First-principles data

At the PBE0-D3(BJ)//ωB97X-D3(BJ) level, the gas-phase reaction MoCl5 + cyclo[OSiH2OSiH2OSiH2] → Mo(OSiH2OSiH2OSiH2Cl)Cl4 (second reactant: a molecular model of a siloxane ring of three Si; surface modeled: silica) (remark: not checked against measurements; the new group bends back onto the metal, which a surface may not allow; the bond is only partly broken in the product) shows a ΔHr(T = 298 K) of -47.9 kJ/mol.
At the scalar-relativistic Hartree-Fock level, an isolated pair of neutral Lu and Os atoms (lowest electronic state found, relative to the separate atoms) (remark: not checked against measurements) shows an E_int at R = 1 Å of 263.7 eV.
At the DFT-LDA level, zinc blende AlN doped with 16.7% Dy on the cation sites (zero stress, one Al40Dy8N48 special quasirandom structure (SQS)) (remark: not checked against measurements) shows a relative energy (wurtzite phase = 0) of 73.1 meV per formula unit.
According to HSE06-D3(BJ)//r2SCAN+rVV10, butylphosphonic acid adsorbed on methylated amorphous SiO2 (a model of SiOCH), with 2.8 Si-CH3 and 1.4 OH per nm² (1.45 nm² cell) (remark: not checked against measurements; one patch of a glass that a learned potential made; the slab may have a lower form) has an energy of molecular adsorption, with negative values meaning bound of -1.35 eV.
According to harmonic transition-state theory on rev-vdW-DF2, SiCl3F* -> SiCl3* + F* on IrSi(011) with Si termination, in the b < a < c setting (remark: this method missed its lab check on barriers; the path may rise further; only an estimate, as no saddle converged; further bonds break past the saddle) has a log10 of the rate constant of the forward reaction in s⁻¹ at 200 °C of 3.7, a log10 of the rate constant of the forward reaction in s⁻¹ at 300 °C of 5.2, a log10 of the rate constant of the forward reaction in s⁻¹ at 400 °C of 6.3, a log10 kb (s⁻¹ per site, unit coverages) at 300 °C of -7.5 and a log10 of the reactive sticking probability at 300 °C of -7.5.
According to DD-r2SCAN, an arsenic-on-aluminum antisite defect in AlAs (lowest-energy configuration for each charge state) (remark: not checked against measurements) has a triply degenerate eigenvalue of the elastic dipole tensor (q = +1, EF = Ev, > 0 for dilatation of the crystal) of 2.6 eV.
At the DD-PBE0 on HSE06 geometries level, interstitial N in wurtzite GaN in P63mc (charge 0, spin 1/2, about Cs symmetry, nucleus: Ga with 4 N at 1.90 to 1.93 Å, 1.9 Å from the atom with the most spin) (remark: the isotropic part lacks core polarization) shows an isotropic hyperfine parameter a(⁶⁹Ga) of -70.7 MHz and a ⁶⁹Ga anisotropic hyperfine parameter b (A∥ = a + 2b) of -3.21 MHz.
According to DFT (PBEsol), Pca2_1 ZrO2:(Al,Ge) with 6.25% Al and 3.12% Ge on the cation sublattice and 1.56% charge-compensating V_O on the O sublattice (zero external stress, one Zr29Al2GeO63 SQS supercell, one domain, index 1 for the long axis and 3 for the polar axis, pointing along P relative to fluorite) (remark: not checked against measurements; the polar phase is strongly distorted) has an e33 of -1.61 C/m2, an e31 of -1.44 C/m2, an e32 of -2.15 C/m2, an e15 of -0.25 C/m2 and an e24 of 1.09 C/m2.
According to PBEsol (partly with r2SCAN force constants) + T-matrix and Boltzmann transport, magnesium incorporated on the boron sublattice in cubic BAs (charge -1, defect conc. 1E20 cm-3, w/o free-carrier scattering) (remark: the same calculation in r2SCAN missed its lab check on dopants that give free carriers) has an avg. phonon-defect scattering rate (ΔIFC only, f = 1.5 THz) of 0.84 ns⁻¹, an avg. phonon-defect scattering rate (ΔIFC only, f = 2 THz) of 3.5 ns⁻¹, an avg. phonon-defect scattering rate (ΔIFC only, f = 3 THz) of 180 ns⁻¹, an avg. phonon-defect scattering rate (ΔIFC only, f = 4 THz) of 130 ns⁻¹, an avg. phonon-defect scattering rate (ΔIFC only, f = 6 THz) of 70 ns⁻¹ and an avg. phonon-defect scattering rate (ΔIFC only, f = 8 THz) of 55 ns⁻¹.
At the HISS level, rhodium incorporated on the hafnium sublattice in monoclinic HfO2 (spin magnetic moments of 3 and 2 μB in charge states +2 and +1, respectively) (remark: the same atoms are lower as another defect; the spin is unsure; a lower electronic state was found; the host also self-traps holes; such values missed their lab check) shows an optical ionization energy (vertical) for hole detrapping from charge +2 of 2.13 eV.
At the r2SCAN meta-GGA level, F trapped at a vacancy of Ta in TaN in P-6m2 (F next to 2 Ta and 4 N) (remark: not checked against measurements) shows a binding energy of interstitial fluorine to the vacancy excluding ZPE (positive for attraction) of 3.44 eV and an interstitial F–vacancy binding energy including zero-point energy (positive = attractive) of 3.46 eV.
At the optB88-vdW//rev-vdW-DF2 level, the reaction SiHBr2* → SiBr2* + H* on Mo(111) (remark: not checked against measurements) shows a ΔE of reaction with adsorbates at infinite separation of -0.37 eV.